formula & space group & case & functional & remark & result \\
\hline
Pb₂AlPtLa₂ & Imm2 & - & PBE & - & density 9.014 g/cm³; mean distance to the nearest neighbour 2.917 Å; lattice constant a 4.450 Å; lattice constant b 4.479 Å; lattice constant c 16.90 Å; mean distance from the Pb site to its 3 nearest neighbours 2.703 Å \\
Ni₂Co₃Si₁₀ & I4/mmm & under biaxial strain of -1.6% in the (110) plane & PBE & - & strain normal to the (110) plane 2.007 % \\
PdAuAgIn & F-43m & +0.75% biaxial strain in the (111) plane & PBE & - & density of states within about 0.2 eV of the Fermi level 0.309 states/eV per atom; mean Fermi velocity 11.94 10⁵ m/s \\
GaAuCl₄ & C2/m & - & PBE+D3(BJ) & doubtful & hole mass (harmonic mean over directions) 3.256 m_e \\